First-principles data

With HSE06 hybrid DFT, we obtain for an O vacancy holding two H in amorphous InGaZnO4 of low density (5.53 g/cm³) (mean over sites) (remark: a learned potential made the glass; not checked against measurements) an easiest single-hop barrier for hydrogen migration among the metal cations, charge state 0 of 0.86 eV, a H$_{2}$ formation barrier from two metal-bound H (lowest single hop, charge state 0) of 1.50 eV and a lowest single-hop energy barrier to rearrangement of two cation-bound H into one cation-bound H and an OH group at net charge 0 of 1.65 eV.